crystal	space group	system	theory	remark	substitution energy [eV]
orthorhombic SrGaP	Pnma, no. 62	substitutional Te impurity at the P site (Te(P)), substitution level 1/8	WC	doubtful: it includes the strain energy of another functional's geometry	0.37
rhombohedral LiN3	R-3m, no. 166	substitutional O impurity at the N site (O(N)) (1-fold site), substitution level 1/24	HSE	doubtful: it includes the strain energy of another functional's geometry	0.97